We ran ωB97M-V/SMD//B3LYP-D4 on the aqueous cleavage of the Si-O bond of SiF3-OPO(OH)2 (a cluster model of phosphosilicate glass) by acid hydrolysis with H3O⁺ (3 further explicit waters, etchant at 1 mol/L, associative path) (remark: this method missed its lab check; probably too high, as the hydronium must stay beside the bond) and found that its ΔE_elec of the first intermediate (adduct) vs. separated reactants is -58.1 kJ mol⁻¹.